Compound	System	Functional	Remark	Result
bare alpha-Al₂O₃ (0001)	surface Al atom (bonded to 3 O, and to Si of the adsorbate; 0.5 Å above the adsorbate-free surface's top heavy atom) beside intact adsorbed SiH2, coverage 0.73 per nm²	r2SCAN ΔSCF on r2SCAN+rVV10 geometries	its lab check passed, but had no case like this; at best metastable, as a reacted form is lower	Al 2p3/2 CLS relative to the substrate component -0.42 eV; initial-state component of the Al 2p3/2 binding energy shift with respect to the substrate line -0.37 eV; final-state component of the Al 2p3/2 CLS (referenced to the substrate line) -0.05 eV
AlN(0001) with 3/4 ML of F (1 ML = one per top-layer Al atom)	surface Al atom (bonded to 3 N; 2.1 Å below the adsorbate-free surface's top heavy atom) beside intact adsorbed GaMe3, coverage 1.00 per nm²	HSE06 ΔSCF on r2SCAN+rVV10 geometries	its lab check passed, but had no case like this; the slab has an unscreened polarization field; the slab's own field lowers the top's lines by roughly 0.55 eV against the substrate's; at best metastable, as a reacted form is lower; a bond of the surface opens	Al 2p3/2 CLS relative to the substrate component 0.78 eV
amorphous HfO₂ bearing 6.7 OH groups per square nanometer	Al atom (bonded to 3 N, and to O of the surface) of intact adsorbed Al(NMe2)3, coverage 0.84 per nm²	HSE06 ΔSCF on r2SCAN+rVV10 geometries	not checked against measurements; one small patch, and a learned potential made the glass; at best metastable, as a reacted form is lower	core-level Al 2p3/2 binding-energy shift (relative to Al bonded to 3 N in gaseous Al(NMe2)3) -0.60 eV
amorphous SiO2 with 4.1 F per nm²	Al atom (bonded to 3 Cl, and to O of the surface) of intact adsorbed AlCl3, coverage 0.69 per nm²	PBEsol ΔSCF on r2SCAN+rVV10 geometries	not checked against measurements; one small patch, and a learned potential made the glass; the surface is metastable, as it has a lower form	ΔBE(Al 2p3/2) vs. gas-phase AlCl₃ (reference Al bonded to 3 Cl) -1.68 eV
Si(111)-2×2 with adatoms plus rest atoms, clean	Al atom (in C2H6Al; bonded to 2 C, and to 2 Si of the surface) of reacted AlMe3 (split into C2H6Al (on Si) and CH3 (on Si)), coverage 0.65 per nm²	HSE06 ΔSCF on r2SCAN+rVV10 geometries	not checked against measurements; the real surface's full reconstruction is left out; other products may be lower	Al 2p3/2 binding energy shift relative to Al bonded to 3 C in gas-phase trimethylaluminum -2.51 eV
H:Si₀.₅Ge₀.₅(100)-(2×1) with both atoms of every dimer singly H-terminated	Al atom (in AlCl2; bonded to 2 Cl, and to Si of the surface) of the adsorbed product of the step Si-H* + AlCl3 → Si-AlCl2* + HCl, coverage 0.82 per nm²	r2SCAN ΔSCF on r2SCAN+rVV10 geometries	not checked against measurements; one random arrangement of the alloy; the product may have lower forms	ΔBE(Al 2p3/2) vs. gas-phase AlCl₃ (reference Al bonded to 3 Cl) -3.35 eV; Al 2p3/2 CLS in the initial-state approximation, relative to Al bonded to 3 Cl in an isolated AlCl₃ molecule -0.96 eV; final-state term of ΔBE(Al 2p3/2) vs. gas-phase AlCl₃ (reference Al bonded to 3 Cl) -2.39 eV
OH-terminated m-ZrO₂(001) (7.5 bridging OH nm⁻²)	Al atom (in AlCl2; bonded to 2 Cl, and to 3 O of the surface) of the adsorbed product of the step O-H* + AlCl3 → O-AlCl2* + HCl, coverage 0.93 per nm²	PBEsol ΔSCF on r2SCAN+rVV10 geometries	not checked against measurements; the product may have lower forms	ΔBE(Al 2p3/2) vs. gas-phase AlCl₃ (reference Al bonded to 3 Cl) -3.49 eV